First-principles data

Within r²SCAN, Cu substituting for Au in Pt3Au2 in P-3m1 (1 in 14) is found to have a DOS near EF (about ±0.4 eV) of 0.867 states/eV per atom.

A (101)-oriented surface of Rh2 Sn2 Sr1 in I4/mmm, tetragonal (slab thickness = 4.1 Å) was studied in PBEsol+DMFT, where its maximum PM-phase persistent d-shell moment equals 0.079 μB, its largest instantaneous d-electron local moment equals 1.114 μB and its ratio of the quasiparticle effective mass to the band mass equals 1.101.